Nb₃Mn₈Ga in #156
functional: DFT (r2SCAN)
ρ × λ (worst axis): 53.1 ×10⁻¹⁶ Ω m²

ZrNiP₂ in #129
functional: DFT (r2SCAN)
second-order elastic constant C11: 274 GPa
second-order elastic constant C12: 93.2 GPa
second-order elastic constant C13: 116 GPa
second-order elastic constant C33: 261 GPa
second-order elastic constant C44: 78.8 GPa
second-order elastic constant C66: 92.2 GPa

Pr2Sn2O7 in Fd-3m
functional: DFT (r2SCAN)
second-order elastic constant C11: 295 GPa
second-order elastic constant C12: 120 GPa
second-order elastic constant C44: 95.3 GPa

Ir₂InSi in #10
functional: DFT (r2SCAN)
Si 3p orbital occupancy per atom: 2.7
centre of gravity of the occupied Si 3p states with respect to the Fermi energy: -5.87 eV

CaHfSb₂ in #160
functional: r2SCAN+rVV10
Hf 5d orbital occupancy per atom: 2.9
Sb 5s orbital occupancy per atom: 1.6
centre of gravity of the occupied Sb 5s states with respect to the Fermi energy: -9.46 eV
Sb 5p orbital occupancy per atom: 4.1
centre of gravity of the occupied Sb 5p states with respect to the Fermi energy: -2.63 eV

V₆Sn₂C in #189
functional: DFT (r2SCAN)
average volume per atom: 14.5 A^3/atom

Cu2TeBr6 in R-3
functional: r2SCAN+rVV10
minimum Cu–Br interatomic distance: 2.34 Å
minimum Te–Br interatomic distance: 2.76 Å

Ba₂CuGe₃ in #69
functional: DFT (r2SCAN)
average volume per atom: 26.7 A^3/atom

Rb2ZnSi3O8 in P1
functional: DFT (r2SCAN)
Rb 4p orbital occupancy per atom: 6.0
centre of gravity of the occupied Rb 4p states with respect to the top of the valence band: -8.93 eV
Zn 3d orbital occupancy per atom: 9.9
centre of gravity of the occupied Zn 3d states with respect to the top of the valence band: -3.50 eV
Si 3p orbital occupancy per atom: 0.9
centre of gravity of the occupied Si 3p states with respect to the top of the valence band: -4.80 eV

DyFe2Ge2 in I4/mmm
functional: DFT (r2SCAN)
remark: metallic, and in good metals electrons carry most of the heat
bulk/shear modulus ratio: 1.99
P-wave velocity V_P: 4.79 km s⁻¹
transverse elastic wave velocity v_t: 2.63 km s⁻¹
Debye velocity: 2.93 km s⁻¹
θ_D: 342 K
κ_L,min: 0.86 W/(m K)

Ta₂VRu in #123
functional: DFT (r2SCAN)
principal component of the electric field gradient at the tantalum site: -0.51 ×10²¹ V/m²
Ta-site field-gradient asymmetry parameter: 0.00
absolute value of the nuclear quadrupole coupling constant of tantalum: 39.0 MHz
frequency of the uppermost Ta NQR line: 8.36 MHz
principal component of the electric field gradient at the vanadium site: 3.96 ×10²¹ V/m²
V-site field-gradient asymmetry parameter: 0.00

Sc₂Pt₂Al₃Ge in #8
functional: DFT (r2SCAN)
mean Sc Bader volume: 11.5 Å3
mean Pt Bader volume: 31.7 Å3
mean Al Bader volume: 9.9 Å3
mean Ge Bader volume: 20.5 Å3

Ca₂MgAg₂ in #127
functional: DFT (r2SCAN)
colour parameter L*: 91
color coordinate a*: -2
yellowness (b*): 7
CIELAB chroma C*: 7

BiSbTe2S in R3m
functional: r2SCAN+rVV10 shifted to the HSE06 gap
long-wavelength index of refraction: 4.61
high-frequency dielectric constant: 21.2
real refractive index (589 nm): 6.09
long-wavelength birefringence: 0.429
birefringence at a wavelength of 589 nm: 1.047
direct absorption edge (α = 1 μm⁻¹): 1.02 eV

potassium metaarsenate in #19
functional: DFT (r2SCAN)
energy separation ΔE to the next valence band: 0.00 eV

ZrCoNiSn in #216
functional: DFT (r2SCAN)
Drude plasma energy ħΩ_p: 1.87 eV
root mean square (RMS) electron velocity on the Fermi surface: 2.36 ×10⁵ m/s
λ × ρ_0: 37.6 ×10⁻¹⁶ Ω m²

Rb₂KRhF₆ in #87
functional: DFT (r2SCAN)
formation energy per atom: -2.63 eV/atom

RbK₂VF₅ in #71
functional: r2SCAN+U
calculated electronic band gap: 1.95 eV

Mg₁₄FeCrO₁₆ in #47
functional: r2SCAN+U shifted to the HSE06 gap
calculated onset–gap separation (E_onset − E_gap): 0.46 eV
direct absorption edge (α = 10 μm⁻¹): 6.19 eV
direct optical absorption coefficient α at λ = 589 nm: 0.00 per μm
ideal solar cell efficiency η (thickness L = 0.5 μm, direct absorption): 3.0 %

CaNi₆Ga₆ in #71
functional: DFT (r2SCAN)
width of the energy range where the principal components of Re ε differ in sign: 0.00 eV
mean ε2 over 800–2500 nm (interband only, no Drude term): 40

CaZrIrO₆ in #163
functional: DFT (r2SCAN)
average partial charge on calcium by Bader partitioning: 1.67 e
average partial charge on zirconium by Bader partitioning: 2.66 e
average partial charge on iridium by Bader partitioning: 2.29 e
average partial charge on oxygen by Bader partitioning: -1.10 e

ordered Cs₁.₅Na₀.₅TcO₄ in #12
functional: DFT (r2SCAN)
maximum spin moment within an atomic sphere: 0.40 μ_B

BaBi₃ in #63
functional: r2SCAN+rVV10
calculated E_g^SOC: 0.00 eV

FePt₆Au in #123
functional: DFT (r2SCAN)
Fermi-level DOS including spin-orbit effects: 0.81 per eV per atom